Calculated properties

We ran DFT-r2SCAN on tetragonal CaNiO₂ in P4/mmm (at p = 4 GPa) and found that its volume is 11.0 Å³/atom.

We ran DFT-PBEsol on Sc8Mn3SnN2 in Amm2 and found that its volume is 18.7 Å³/atom.